With rev-vdW-DF2, we obtain for the band of the torsion of OH bonded to Si (mixed with the bend of OH bonded to Hf; the lower in wavenumber of 2 such; one mode per cell) at the reacting site after the step Hf-O-H* + InMe3 → Hf-O-InMe2* + CH4 (earlier: HfCl4 binds at O-H and loses Cl as HCl, then H2O replaces the grafted group's Cl with OH, releasing HCl (three times)) on hydroxylated α-cristobalite SiO2(101) (single silanols, 4.9 OH/nm²) (supercell cross-section 1.6 nm²) (remark: not checked against measurements; the product may have lower forms) a per-cell infrared absorption intensity for light polarized normal to the surface of 14 km/mol.